{"formula": "CuCdAlTe3", "sg": "Cm", "case": "Si on Al's site, in the growth that favours it most", "xc": "r2SCAN+rVV10 with HSE06 band edges", "remark": "further charges may be stable", "formation energy with Fermi level in mid gap [eV]": 0.97}
{"formula": "β-Li3PO4", "sg": "Pmn21", "case": "Cl on O's site, site 4b at 0.21 0.69 0.4", "xc": "r2SCAN with HSE06 band edges", "zero phonon line (hole capture at charge 0) [eV]": 5.27, "relaxation energy (hole capture at charge 0) [eV]": 2.66, "mean phonon energy (hole capture at charge 0) [meV]": 55, "lower bound on the Huang Rhys factor (hole capture at charge 0)": 48.1, "classical barrier to nonradiative capture (hole capture at charge 0) [eV]": 0.64, "emission peak if radiative (hole capture at charge 0) [eV]": 2.62}
{"formula": "As3S6Sc", "sg": "P2_1/m, No. 11", "case": "(100) slab, outermost layer As, subsurface 2 S, from the bulk band edges", "xc": "DFT-HSE06", "electron affinity [eV]": 4.15}
{"formula": "HfO2", "sg": "P2_1/c, No. 14", "case": "gold hopping between interstitial positions, monoclinic, 3+ charge state", "xc": "DFT-r2SCAN", "migration barrier (in all three dimensions) [eV]": 3.82}
{"formula": "Cl4CsGa", "sg": "Pnma, No. 62", "case": "(100) slab, outermost layer Cl, subsurface Cs, from the bulk band edges", "xc": "DFT-HSE06", "ionization energy [eV]": 8.04}
{"formula": "B6Y", "sg": "Pm-3m, No. 221", "case": "(111) slab, outermost layer 3 B, subsurface Y", "xc": "DFT-r2SCAN", "outer atoms move out from slab middle (B) [Å]": -0.12}
{"formula": "HgMg3Te4", "sg": "P-43m, No. 215", "case": "magnesium vacancy (V_Mg), in the growth environment that most promotes this defect", "xc": "r2SCAN+rVV10 with HSE06 band edges", "remark": "further charges may be stable", "formation energy with Fermi level at valence band top (charge +4) [eV]": 1.50, "formation energy with Fermi level at valence band top (charge +2) [eV]": 1.09, "formation energy with Fermi level at valence band top (charge 0) [eV]": 1.92, "formation energy with Fermi level at valence band top (charge -1) [eV]": 2.64, "formation energy with Fermi level at valence band top (charge -2) [eV]": 3.72}
{"formula": "Ga2O6Ti7", "sg": "C2/m, No. 12", "case": "(20-1) slab, outermost layer O, subsurface Ti and O", "xc": "DFT-r2SCAN", "work function [eV]": 4.07}